* NaPuCO5 (P63/mmc), +3.6% biaxial strain in the (11-20) plane: PBEsol magnetization M 0.38 μB per atom
* Au2CuAlTe4 (Fmm2): r2SCAN average volume per atom 28.6 Å³/atom
* orthorhombic Al$_2$CuPt (No. 44): MS-PBEl formation energy per atom -0.55 eV/atom
* Cs2PdO2 (Immm): PET-OMat-S (machine-learned potential) average volume per atom 21.1 Å³/atom
* TiRh (P4/mmm): AM05 density of states within about 0.2 eV of the Fermi energy 1.248 states/eV per atom, average band velocity magnitude at E$_F$ 3.558 10⁵ m/s
* orthorhombic CoGdPbSi$_2$ (No. 39), at a pressure of 10 GPa: PET-OMat-S (machine-learned potential) average volume per atom 17.6 Å³/atom
* tetragonal GaIn$_2$P$_3$ (No. 115): PBEsol average electron effective mass 0.07 m₀
* Cd5ZnS5Te (P3m1): HSE06 computed E$_g$^dir 0.710 eV, direction-averaged hole mass m$_h$ (harmonic mean) 0.343 m₀
* monoclinic MoP$_2$ (No. 12): r2SCAN density of states within about 0.2 eV of the Fermi energy 0.221 states/eV per atom, E − E(Cmc21) 35.26 meV/atom
* trigonal ordered Al$_{0.5}$Ga$_{0.5}$N (No. 164): PBEsol elastic stiffness coefficient c$_{33}$ 592.6 GPa, elastic stiffness coefficient c$_{44}$ 156.8 GPa, Poisson's ratio (Voigt–Reuss–Hill average) 0.204, speed of sound (longitudinal, polycrystalline) 9.165 km s⁻¹, polycrystalline transverse sound velocity 5.587 km s⁻¹, Debye temperature from elastic wave velocities 888.3 K
* tetragonal CoLaZn$_6$ (No. 123): vdW-DF-cx (remark: not the ground state) density of states within about 0.2 eV of the Fermi energy 0.863 states/eV per atom, spin polarization near the Fermi level -13.17 %, largest single-site spin moment (m$_{max}$) 0.536 μB
* trigonal In$_6$PbSr$_2$ (No. 164): MACE-MPA-0 (machine-learned potential) average volume per atom 30.8 Å³/atom
* monoclinic Fe$_7$Ni$_3$ (No. 12): r2SCAN density of states within about 0.2 eV of the Fermi energy 0.745 states/eV per atom, spin polarization near the Fermi level -67.08 %, largest single-site spin moment (m$_{max}$) 2.792 μB
* trigonal Al$_5$Ni$_4$Ru (No. 156), at a pressure of 2 GPa: PBEsol average volume per atom 12.7 Å³/atom
* tetragonal CrPt (No. 123): PBEsol magnetization M 0.00 μB per atom
* tetragonal Ge$_2$Mo$_2$Nb (No. 127): PBEsol (remark: doubtful) density of states within about 0.2 eV of the Fermi energy 0.840 states/eV per atom
* cubic Ta (No. 229): TPSS (remark: doubtful: it includes the strain energy of another functional's geometry) E − E(Pm$\bar{3}$n) -29.64 meV/atom
* cubic Ba$_3$O$_6$W (No. 225): HSE06+BSE binding energy E$_b$ of the lowest-energy direct exciton 0.973 eV, excitation energy of the lowest-lying bright excitonic state 3.517 eV, n at 589 nm including e–h interaction 2.159
* triclinic ordered Mg$_{0.8}$Zn$_{0.2}$S$_{0.8}$Se$_{0.2}$ (No. 1): HSE06 formation energy per atom -1.39 eV/atom
* rutile O$_2$Ta (No. 136), biaxially strained by -2.4% in the (110) plane: r2SCAN strain perpendicular to the (110) plane 0.842 %
* Fe5Pb2Ge (I4/mmm): r2SCAN density of states within about 0.2 eV of the Fermi energy 0.779 states/eV per atom, spin polarization near the Fermi level -54.07 %, largest single-site spin moment (m$_{max}$) 2.930 μB
* orthorhombic CuNiY (No. 51): rSCAN computed band gap E$_g$ 0.00 eV
* monoclinic AgCu$_4$NiSn$_2$ (No. 6): SevenNet-0 (machine-learned potential) B$_0$ 118 GPa
* rhombohedral As$_2$O$_8$Sr$_3$ (No. 166): SevenNet-0 (machine-learned potential) formation energy per atom -2.31 eV/atom [experiment: formation enthalpy -800.7 kcal/mol (single crystal, 298 K)]